We ran RPBE on r2SCAN geometries on Sb at an Ta site in a-Ir45Ta55 (mean value over the sites sampled) (remark: not checked against measurements; a learned potential made the glass; only 2 sites gave a value; sites were chosen for an easy hop of the host's atom) and found that its binding energy to a neighbouring Ta vacancy (positive if they attract) is 0.45 eV and its barrier to hop into a neighbouring Ta vacancy is 0.08 eV.

We ran RPBE on r2SCAN geometries on Ge at an Ta site in a-Ta39Al14N47 (mean value over the sites sampled) (remark: not checked against measurements; a learned potential made the glass; sites were chosen for an easy hop of the host's atom) and found that its binding energy to a neighbouring Ta vacancy (positive if they attract) is -0.55 eV, its barrier to hop into a neighbouring Ta vacancy is 0.45 eV and its activation energy of the vacancy hop relative to Ta's own (barrier difference less binding) is -0.27 eV.